Simulation summary

According to HSE06 on r2SCAN geometries, an O atom (bonded to 1 In and 2 Ga; 3.17 Å from the defect) at an O vacancy (charge +2; the missing O was bonded to 1 In, 1 Ga and 2 Zn; nearest metals In at 2.2 Å, Ga at 2.4 Å, Zn at 2.4 Å, Zn at 2.5 Å and In at 3.6 Å) in melt-quenched amorphous InGaZnO<sub>4</sub> (quench rate 270 K/ps) (remark: such values missed their lab check; a learned potential made the glass) has a ¹⁷O quadrupole coupling constant (C_Q) of 6.18 MHz.